Simulation summary

formula  space group  case  method  remark  result
InP (indium monophosphide)  -  O atom occupying a P lattice site next to a P antisite on the In site (OP–PIn), charge +3, C3v symmetry, local vibrational mode: the 3rd highest of 5 found about its light atoms  r²SCAN  may lie within the host's longitudinal optical band  share of the mode's kinetic energy (on a P 2.28 Å from the defect's P, the highest in share of 3 such) 0.21; share of the mode's kinetic energy (on a P 2.28 Å from the defect's P, the 2nd highest in share of 3 such) 0.21; share of the mode's kinetic energy (on a P 2.28 Å from the defect's P, the 3rd highest in share of 3 such) 0.21; share of the mode's kinetic energy (on the defect's P) 0.16; share of the mode's kinetic energy (on the defect's O) 0.09
2H-moly disulfide  -  C atom occupying a S lattice site next to a S vacancy defect (CS–VS), 2H polytype, at the measured lattice, charge -1, Cs but nearly C3v symmetry, local vibrational mode: the highest of 3  r²SCAN  -  share of the mode's kinetic energy (on the defect's C) 0.93; share of the mode's kinetic energy (on a Mo 1.96 Å from the defect's C, the higher in share of 2 such) 0.03; share of the mode's kinetic energy (on a Mo 1.96 Å from the defect's C, the lower in share of 2 such) 0.03; angle of the motion from the c axis (for the defect's C) 90 degrees
zincblende carborundum  -  C antisite on the Si site next to a P atom occupying a Si lattice site (CSi–PSi), 3C polytype, charge +1, Cs symmetry, local vibrational mode: the highest of 6, mostly of atoms other than the defect's C and P, in a phonon gap  r²SCAN  -  share of the mode's kinetic energy (on a C 1.69 Å from the defect's C) 0.21; share of the mode's kinetic energy (on a C 1.67 Å from the defect's C, the higher in share of 2 such) 0.10; share of the mode's kinetic energy (on a nearby C, the higher in share of 2 such) 0.07; share of the mode's kinetic energy (on a C 1.81 Å from the defect's P) 0.06; share of the mode's kinetic energy (on a C 1.72 Å from the defect's C) 0.06; share of the mode's kinetic energy (on a C 1.84 Å from the defect's P) 0.05
zincblende Si0.5Ge0.5  -  Sn atom occupying a Ge lattice site next to a F interstitial defect (Sn_Ge–F_i), an ordered alloy, charge +1, C1 but nearly Cs symmetry, local vibrational mode: the 4th highest of 5 found about its light atoms, in a phonon gap  r²SCAN  the defect has a further local mode, which wasn't calculated  share of the mode's kinetic energy (on a nearby Si, the higher in share of 2 such) 0.26; share of the mode's kinetic energy (on a Si 1.68 Å from the defect's F) 0.20; share of the mode's kinetic energy (on the defect's F) 0.15; share of the mode's kinetic energy (on a nearby Si, the lower in share of 2 such) 0.11; share of the mode's kinetic energy (on a Sn 2.14 Å from the defect's F) 0.03
wurtzite GaN  P63mc  As on N's site next to B on Ga's site, charge +2, C1 symmetry, local vibrational mode: the 8th highest of 8, mostly of atoms other than the defect's B, in a phonon gap  r²SCAN  -  share of the mode's kinetic energy (on an N 1.55 Å from the defect's B) 0.37; share of the mode's kinetic energy (on an As 2.16 Å from the defect's B) 0.13; share of the mode's kinetic energy (on a nearby Ga) 0.06; share of the mode's kinetic energy (on the defect's B) 0.06; share of the mode's kinetic energy (on an N 1.54 Å from the defect's B) 0.02
AlN (aluminium nitride)  -  Y atom occupying an Al lattice site next to a H interstitial defect (Y_Al–H_i), charge +1, Cs symmetry, local vibrational mode: the 2nd highest of 4, a bend or wag of H across its bond to N  r²SCAN  -  share of the mode's kinetic energy (on the defect's H) 0.89; share of the mode's kinetic energy (on an N 1.02 Å from the defect's H) 0.02; angle of the motion from the c axis (for the defect's H) 19 degrees